| formula | case | method | remark | result |
|---|---|---|---|---|
| (0001) face of ruthenium with 25% of its hcp hollows filled by oxygen in a 2×2 superstructure | surface Ru atom (bonded to O and 9 Ru, and to S of the adsorbate; 1.1 Å below the adsorbate-free surface's top heavy atom; one of 2 alike) beside intact adsorbed SO2, adsorbed at a surface density of 0.99 × 10¹⁴ per cm² | PBEsol ΔSCF on r2SCAN+rVV10 geometries | - | BE(Ru 3d5/2) relative to the Fermi edge with single-line experimental calibration 280.02 eV; ΔEB(Ru 3d5/2) relative to the substrate line 0.03 eV |
| bare θ-TaN(0001), ending in Ta | Ru atom (bonded to 3 Ta of the surface) of reacted RuO4 (split into Ru (on Ta) and 4 × O (on Ta)), adsorbed at a surface density of 1.12 × 10¹⁴ per cm² | r2SCAN ΔSCF on r2SCAN+rVV10 geometries | its lab check passed, but had no case like this; the surface is metastable, as it has a lower form; its calibration, in a metal, may not carry over; other products may be lower; less sure for a transition metal in a compound | BE(Ru 3d5/2) relative to the Fermi edge with single-line experimental calibration 279.20 eV |
| Si-terminated bare CoSi₂(111) surface (outermost trilayer Si-Co-Si) | Ru atom (bonded to 4 O, and to Co of the surface) of intact adsorbed RuO4, adsorbed at a surface density of 0.91 × 10¹⁴ per cm² | PBEsol ΔSCF on r2SCAN+rVV10 geometries | its lab check passed, but had no case like this; partly dissociated, with a bond stretched by over 18%; may be in another magnetic state; its calibration, in a metal, may not carry over; at best metastable, as a reacted form is lower; a bond of the surface opens; less sure for a transition metal in a compound | BE(Ru 3d5/2) relative to the Fermi edge with single-line experimental calibration 280.01 eV |
| clean RuAl(110) slab | surface Ru atom (bonded to 6 Al and 4 Ru, and to 3 C of the adsorbate; 0.4 Å above the adsorbate-free surface's top heavy atom) beside intact adsorbed (2,4-dimethylpentadienyl)(ethylcyclopentadienyl)ruthenium, adsorbed at a surface density of 1.00 × 10¹⁴ per cm² | RPBE ΔSCF on r2SCAN+rVV10 geometries | its lab check passed, but had no case like this; partly dissociated, with a bond stretched by over 18%; its calibration, in a metal, may not carry over | BE(Ru 3d5/2) relative to the Fermi edge with single-line experimental calibration 279.43 eV |
| a-Al₂O₃ (7.2 OH/nm²) | Ru atom (in a molecule with no bond to the surface; bonded to 7 C) of intact adsorbed tricarbonyl(1,3-cyclohexadiene)ruthenium, adsorbed at a surface density of 0.90 × 10¹⁴ per cm² | HSE06 ΔSCF on r2SCAN+rVV10 geometries | its lab check passed, but had no case like this; one small patch, and a learned potential made the glass; the surface is metastable, as it has a lower form; its calibration, in a metal, may not carry over; less sure for a transition metal in a compound | Ru 3d5/2 BE (vs. E_vac of the adsorbate-free surface, one-point calibration to experiment) 287.10 eV |